DFT results

Crystal	Space group	Method	Result
Al₃Zn₂Sb₃Se₂	C2	HSE06 hybrid DFT	computed direct band gap 1.95 eV; crystallographic density D_x 4.55 g/cm³; energy above the convex hull of competing phases 35 meV atom⁻¹
Al₂Pt₂Y	I4/mmm	r2SCAN meta-GGA	solar absorptance α_s (flat surface) 30 %; Q_LSP (−ε′/ε″) at 633 nm 1.13; power reflection coefficient at 633 nm 72 %; visible light transmission (VLT) at 10 nm film thickness 41 %
AcCl₃	P6₃/m	r2SCAN meta-GGA	ΔE_f -2.89 eV per atom
W₃Sr₂Rb₂O₁₂	R3̄m	r2SCAN, of the electrons alone, at long wavelengths	refractive index n 2.001; optical birefringence 0.237
ReLi₄NaO₆	C2	r2SCAN meta-GGA	magnetic moment 0.00 μ_B/atom
rutile-type CaCl₂	-	DFT-LDA	1/α at 30.4 nm (TDDFT) 37.1 nm; 1/α at 58.4 nm (TDDFT) 14.4 nm; TDDFT reflectance at 30.4 nm 0.76 %; TDDFT reflectance at 58.4 nm 4.0 %; α⁻¹(30.4 nm)/α⁻¹(58.4 nm) 2.6
NaSbO₂	C2/c	r2SCAN meta-GGA	magnetic moment 0.00 μ_B/atom
Na4SrP2	R-3m	HSE06 hybrid DFT	computed band gap E_g 1.54 eV
NbSe₃	P2₁/m	r2SCAN meta-GGA	V/N 22.1 Å³ per atom
Sn₂AgNiLa₂	P3m1	r2SCAN meta-GGA	computed band gap E_g 0.00 eV
RbScO2	R-3m	a calculation of effective masses (r2SCAN on HSE06's structure, without spin-orbit coupling)	mean hole effective mass m_h* 2.00 m_0; electron density-of-states effective mass 1.46 m_0; minimum directional electron effective mass 0.59 m_0; largest principal value of the conduction-band effective mass tensor 0.76 m_0; splitting between the lowest and next conduction bands at the conduction band minimum 2.26 eV; hole density-of-states effective mass 8.56 m_0
PtCaSi	P2₁/c	r2SCAN meta-GGA	ΔE_f -1.05 eV per atom
InGa3Se6	P1	r2SCAN meta-GGA	ΔE_f -0.70 eV per atom
GaCu₂Sr	R3̄m	r2SCAN, for the best-conducting or the mean polarisation	energy of the first plasmon for the polarisation of highest conductivity or averaged over polarisations 3.21 eV
UBaO₂F₄	I4̄	r2SCAN meta-GGA	computed band gap E_g 2.89 eV
ScBiBr₆	R3	r2SCAN+rVV10	V/N 32.6 Å³ per atom
TaReSi	P-62m	r2SCAN with spin-orbit coupling	average spin splitting at the Fermi level (r2SCAN) 45 meV
SnPb₂F₆	P2₁/c	r2SCAN meta-GGA	electronic part of the relative permittivity (ε_el) 3.41
AlNbPt₂	P6₃/mmc	PBEsol with the coupling to phonons	electronic heat capacity coefficient γ_el 10.64 mJ/(mol K²)
LaNiC	P4/mmm	a learned potential, which relaxed it where DFT didn't	MLIP equilibrium volume V_0 17.56 Å³ per atom; E_form (relaxed and evaluated with an ML potential) -0.236 eV per atom; MLIP E_hull (MLIP-relaxed structure) 88 meV atom⁻¹
Cs2Hf(BO3)2	R-3m	r2SCAN+rVV10	min ω_opt(Γ) 80 1/cm; maximum phonon frequency ω_max at Γ (with NAC) 1344 1/cm
InPtV	F4̄3m	GGA-PBE	magnetic moment 0.00 μ_B/atom
Li₄Na	I4/mmm	r2SCAN meta-GGA	crystallographic density D_x 0.69 g/cm³; energy above the convex hull of competing phases 19 meV atom⁻¹; crystal binding energy relative to isolated atoms 1.46 eV per atom; D(E_F) 0.42 per eV per atom
AuAlO2	R-3m	r2SCAN meta-GGA	largest principal effective mass of holes 1.58 m_0; separation ΔE between the top valence band and the next lower band at the hole band edge 1.51 eV; minimum interband spacing to the next-higher band over near-edge electron states 4.23 eV; closest approach in energy of the top valence band to the next lower band around the VBM 1.41 eV; absolute CBM offset between spin channels 0.00 eV; energy separation between the VBM and the opposite-spin valence band edge 0.00 eV